Within DD-r2SCAN, Mo(i) in cubic GaAs (total magnetic moment 2 μB for q = +2 and 1 μB for q = +1) (remark: such values missed their lab check) is found to have a vertical PL energy, conduction band electron captured by the defect at q = +2 of 0.82 eV, a vertical defect-to-conduction-band transition energy, initial charge +1 of 1.13 eV, a vertical emission energy for recombination of a valence band hole with the defect in charge state +1 of 0.22 eV and a vertical photoionization energy for hole emission from charge state +2 of 0.53 eV. Within HISS + one-dimensional multiphonon theory with HSE06 coupling, the Si(N)-B(Si) associate in beta-Si3N4 (3-fold Si-coordinated N site, mean distance 1.73 Å, total magnetic moment 1 μB for q = +1 and 0 μB for q = 0) (remark: the same atoms are lower as another defect; from an extrapolated curve; such values missed their lab check badly, and real capture can be far faster) is found to have a hole capture cross section by direct multiphonon emission at 300 K for the defect in charge state 0 of 2e-18 cm².